Calculated properties

* pentatitanium trisilicide (Ti5Si3) [P63/mcm], niobium impurity atoms dissolved, rich limits set by the pure elements or spontaneous vacancies, ignoring other compounds: RPBE on r2SCAN geometries (remark: the same calculation in r2SCAN missed its lab check) equilibrium activation energy Q for diffusion via Ti vacancies in the Ti-rich limit, measured from its lowest-energy site 5.49 eV, activation energy for Ti-vacancy-mediated diffusion at equilibrium under Si-rich conditions, referenced to the most stable site 4.29 eV
* gas-phase protolysis Pt(MeCp)(CH3)3 + PH3 → Pt(MeCp)(CH3)2(PH2) + CH4: r2SCAN-D4//ωB97X-D3(BJ) (remark: the same calculation in ωB97M-V missed its lab check on activation energies) enthalpy of activation at 298 K (singlet pathway, from separated reactants) 130.4 kJ/mol
* N diffusion into the Rh(100) surface, the most weakly bound atom of an adsorbed layer of 10.4 N atoms/nm² (6 per cell), with the others left on the surface, from its most stable site up to 2.15 Å deep to that 2.15 to 4.3 Å deep: RPBE on rescaled rev-vdW-DF2 geometries (remark: not checked against measurements; a whole plane shifted sideways, so it may depend on the slab's size; metastable, as a structure with one of the layer's atoms under the surface lies lower) overall barrier height excluding zero-point energy 0.78 eV
* Lu-doped polar orthorhombic Hf0.5Zr0.5O2 (Pca2₁) with Lu on 6.25% of cation sites and charge-compensating vacancies on 1.56% of O sites, clamped to the polar phase's (111) plane at +2% biaxial strain, in its own lowest orientation, one quasi-random Hf15Zr15Lu2O63 cell: r2SCAN (remark: not checked against measurements) shortest lattice parameter of the pseudocubic cell 5.104 Å, pseudocubic lattice parameter bpc, with apc ≤ bpc ≤ cpc 5.135 Å, long-axis lattice parameter of the pseudocubic cell 5.314 Å
* O diffusion along the Σ11 (113)[1-10] symmetric tilt grain boundary in bcc Mo: r2SCAN (remark: this method missed its lab check) E_seg relative to the most stable bulk Mo site (negative = bound) -2.50 eV
* elementary step acac* + H2O2* -> Hacac* + OOH* on the Co(0001) surface, Hacac: acetylacetone (enol), acac: acetylacetonate: rev-vdW-DF2 (remark: this method missed its lab check; only an estimate, as no saddle converged; a reactant or product has no intact minimum; further bonds break past the saddle) activation energy relative to the separately adsorbed reactants 0.62 eV
* monoclinic hafnium(IV) oxide, Cu interstitial neighboring a S-on-O substitution (Cu_i–S_O), charge +2, spin 1/2, on the O site with 3 Hf at a mean 2.08 Å, about C1 symmetry, nucleus: S with 1 Cu at 2.25 Å and 3 Hf at 2.40 to 2.49 Å, part of the defect, 2.25 Å from the atom with the most spin: PBEsol on HSE06 geometries ³³S nuclear quadrupole coupling constant -19.5 MHz, net unpaired spin inside the atomic Voronoi polyhedron 0.166 electrons
* rutile tin(IV) oxide, Ga-on-Sn substitution (Ga_Sn), charge +1: PBEsol Ga-O bond length (2 nearest O atoms) 1.87 Å, spring constant along the Ga–O axis for each of the 2 nearest O atoms 9.8 eV/Å², interatomic distance r(Ga–O) to the 3rd closest O atom 1.98 Å, Ga–O stretching force constant for the 3rd nearest O atom 3.7 eV/Å², separation between gallium and its 4th closest neighboring oxygen atom 1.98 Å, spring constant along the line from gallium to the 4th closest oxygen atom 6.0 eV/Å²
* the aqueous cleavage of the Ge-Ge bond of GeH3-GeH3 (a cluster model of germanium) by OH⁻ with N(CH3)4⁺, 3 further explicit waters, etchant at 1 mol/L, its parts already together, direct path with no adduct: ωB97M-V/SMD//B3LYP-D4 (remark: this method missed its lab check; a structure keeps a stray imaginary mode; ωB97M-V's barriers for Ge and SiGe are far above those from measured etch rates) Gibbs free energy barrier at 25 °C (largest rise from the reactants or any preceding minimum) 99.8 kJ/mol, log10 of the per-bond transition state theory rate in s⁻¹ at 25 °C with 1 M preformed etchant complex -4.7
* clean C54 TiSi2(001) surface, surface Ti atom (bonded to 8 Si, and to N of the adsorbate; 0.1 Å below the adsorbate-free surface's top heavy atom) beside intact adsorbed NH, coverage 0.64 per nm²: PBEsol ΔSCF on r2SCAN+rVV10 geometries (remark: its lab check passed, but had no case like this; the thin slab distorts; the surface is metastable, as it has a lower form) ΔBE(Ti 2p3/2) vs. the substrate peak 0.44 eV
* elemental ruthenium (Ru) [P63/mmc], Ti_Ru-O_i pair, 96-site supercell, 1.86 Å apart, sharing no host neighbours, O beside 3 Ru: PBEsol on rescaled r2SCAN geometries (remark: not checked against measurements) binding energy (positive for attraction) 1.023 eV
* O interstitial in an amorphous Ga-Zn mixed oxide (Ga:Zn = 2:1 by moles of metal), at a site where it rests at charge 0 as a peroxide ion, with O bonded to Ga at 1.95 Å, Zn at 2.03 Å, Ga at 2.03 Å, and O bonded to Ga at 1.99 Å, Zn at 2.22 Å, Fermi level at the conduction band minimum, against ½O2: r2SCAN (remark: a learned potential made the glass; not checked against measurements, and a related check on crystals missed; one site in one model) defect formation energy E^f[X^q] for q = 0 1.24 eV
* amorphous In-Zn oxide (In:Zn = 5:1), O atom (neighbours Zn at 1.93 Å (which has 4 O), In at 2.05 Å (5 O), In at 2.13 Å (6 O)), defect-free, quenched sample 5, 1 eV broadening, energy scale calibrated to ZnO's measured peak: r2SCAN with a full core hole (remark: such values missed their lab check; a learned potential made the glass) O K-edge absorption threshold (taken at a cross-section of 0.25 Mb) 531.36 eV, centre of gravity of the oxygen K-edge X-ray absorption spectrum over 528–548 eV 538.02 eV, oxygen K-edge absorption peak energy (1st of 4 peaks) 534.5 eV, absorption peak position E_peak at the O K edge (peak 2 of 4) 536.2 eV, O K-edge absorption peak energy (3rd of 4 peaks) 537.6 eV, 4th peak energy in O K-XANES (of 4 peaks) 540.4 eV
* 4H-carborundum, Ga-on-Si substitution neighboring a Ga-on-Si substitution (Ga_Si–Ga_Si), 4H polytype, charge -1, spin 1/2, on the hexagonal site of Si and the hexagonal site of Si, about Cs symmetry, nucleus: Si with 4 C at 1.83 to 1.89 Å, 1.83 Å from the atom with the most spin: DD-PBE0 on HSE06 geometries (remark: the isotropic part lacks core polarization) ²⁹Si isotropic hf coupling (Axx + Ayy + Azz)/3 16.8 MHz, b(²⁹Si) (A∥ = a + 2b) -0.13 MHz
* gaseous Mg(C5Me5)(C2H12B2N)(thf) (C2H12B2N has SMILES [BH3-][N+]([BH3-])(C)C), from the crystal with space group P21/c, 4 formula units per primitive cell: rev-vdW-DF2 molecular dipole moment 5.32 D, lowest harmonic frequency ω_min 18 cm⁻¹, Mg-O bond length (avg.) 2.162 Å, Mg-C bond length (avg.) 2.372 Å, Mg-B bond length (avg.) 2.479 Å
* glassy MgSiO3, one Kr atom, at one cell's bottleneck, in a ring of 3 Mg, 2 Si and 5 O atoms, centred 1.49 Å from the nearest atom of the undisturbed glass, closest contact Kr to O 2.55 Å, at the transition state: r2SCAN+rVV10 (remark: a learned potential made the glass; bonds of the glass change; one of the path's saddles is unconfirmed, so the barrier may be too low; a lower path may be missing) harmonic vibrational frequency of the guest's highest mode with the glass atoms frozen 250 cm⁻¹, 2nd highest harmonic frequency of the guest (host atoms fixed) 170 cm⁻¹